Computed values

Ca2NiPtN (space group P4/mmm) by r²SCAN → lowest optical phonon at the zone centre (negative if imaginary) 50.14 cm⁻¹
Ca2SnO4 (space group Pbam), +1.5% biaxial strain in the (001) plane by HISS → lowest optical phonon at the zone centre (negative if imaginary) 107.3 cm⁻¹
Ag2SbTe (space group P-6m2) by GGA-PBEsol → lowest optical phonon at the zone centre (negative if imaginary) 76.60 cm⁻¹, resistivity from phonons at 300 K (in the basal plane) 20.39 μΩ cm, resistivity from phonons at 300 K (along c) 17.18 μΩ cm, electron-phonon coupling constant λ 0.717, electrons' mean free path at 300 K 5.880 nm
Si2Te (space group Cmcm) by r2SCAN+rVV10 → lowest optical phonon at the zone centre (negative if imaginary) 34.22 cm⁻¹
Cs2CaCl2I2 (space group I4/mmm) by GGA-PBEsol → lowest optical phonon at the zone centre (negative if imaginary) 29.12 cm⁻¹, mean electronic relative permittivity 3.118, long-wavelength refractive index (mean over directions) 1.766, birefringence (extraordinary less ordinary index) 0.024
TiPtS3Se (space group P3m1) by rVV10 → lowest optical phonon at the zone centre (negative if imaginary) 34.59 cm⁻¹
In3Ga2P3As2 (space group Imm2), +2% biaxial strain in the (001) plane, other dimensions held by r²SCAN → lowest optical phonon at the zone centre (negative if imaginary) 52.80 cm⁻¹
Ga2S2Te (space group I41md), +0.75% biaxial strain in the (110) plane by r²SCAN → lowest optical phonon at the zone centre (negative if imaginary) 51.94 cm⁻¹, mean electronic relative permittivity 5.783, long-wavelength refractive index (mean over directions) 2.405
HfAs2O6F2 (space group P-3m1) by rVV10 → lowest optical phonon at the zone centre (negative if imaginary) -45.77 cm⁻¹
half-Heusler TiCoAs (space group F-43m), at 4 GPa by r²SCAN → lowest optical phonon at the zone centre (negative if imaginary) 265.0 cm⁻¹, mean lattice thermal conductivity at 300 K 37.75 W/(m K), mean lattice thermal conductivity at 300 K with a single isotope of each element 38.80 W/(m K)
NaICl2 (space group P63/mmc) by PBEsol+D3(BJ) → lowest optical phonon at the zone centre (negative if imaginary) -26.52 cm⁻¹
Ga4NP2As (space group R3m) by GGA-PBEsol → lowest optical phonon at the zone centre (negative if imaginary) 55.23 cm⁻¹